When a Si–N defect pair (SiAl–NO) in θ-alumina (charge +1, spin 1/2, on the Al site with 4 O at a mean 1.77 Å and the O site with 3 Al at a mean 1.79 Å, about C1 symmetry, nucleus: Al with 3 O at 1.74 to 1.78 Å and 1 N at 1.86 Å, 1.86 Å from the atom with the most spin) is calculated with DD-PBE0 on HSE06 geometries, the ²⁷Al CQ is 7.00 MHz and the Voronoi spin population of the atom is 0.001 electrons.